First-principles data

Q: What does DFT (r2SCAN) give for monoclinic Al2Zn3Ba (C2, no. 5)?
A: The ΔH_f is -0.23 eV/atom.

Task: estimate the r²SCAN+U result for V3Sc2Na3O12 garnet.
Answer: ΔH_f -2.82 eV/atom

Q: What does r²SCAN+rVV10 give for trigonal SnSbSe2I (P321, no. 150)?
A: The ΔH_f is -0.35 eV/atom.

Task: estimate the DFT (r2SCAN) result for cubic Si7C (P-43m, no. 215).
Answer: ΔH_f 0.19 eV/atom

Task: estimate the DFT (r2SCAN) result for monoclinic Ni7Ge3 (C2/m, no. 12).
Answer: ΔH_f -0.22 eV/atom

Task: estimate the r²SCAN+rVV10 result for orthorhombic AlBa3O3NHF (P212121, no. 19).
Answer: ΔH_f -2.69 eV/atom

Task: estimate the DFT (r2SCAN) result for orthorhombic Mo3Nb2O14 (Pmn21, no. 31).
Answer: ΔH_f -2.36 eV/atom

Task: estimate the DFT (r2SCAN) result for tetragonal MgPtO4H2 (P42/m, no. 84).
Answer: ΔH_f -1.38 eV/atom

Task: estimate the DFT (r2SCAN) result for triclinic Pd5Ca2O12 (P-1, no. 2).
Answer: ΔH_f -1.10 eV/atom

Task: estimate the DFT (r2SCAN) result for MgPt5Zn2 (I4/mmm).
Answer: ΔH_f -0.60 eV/atom

Q: What does DFT (r2SCAN) give for hexagonal Al3MnZr5 (P63/mcm, no. 193)?
A: The ΔH_f is -0.29 eV/atom.

Task: estimate the r²SCAN+rVV10 result for BaPd2Bi2 (P21/m).
Answer: ΔH_f -0.71 eV/atom

Task: estimate the DFT-PBEsol result for tetragonal Ga2BeSiN4 (I-4, no. 82).
Answer: ΔH_f -0.94 eV/atom

Q: What does hybrid DFT (HSE06) give for hexagonal CuLa3SiS7 (P63, no. 173)?
A: The ΔH_f is -1.85 eV/atom.

Task: estimate the DFT (r2SCAN) result for monoclinic GaPd2Ca2 (C2/c, no. 15).
Answer: ΔH_f -0.80 eV/atom

Task: estimate the DFT (r2SCAN) result for orthorhombic Zr2CN4 (Immm, no. 71).
Answer: ΔH_f -1.26 eV/atom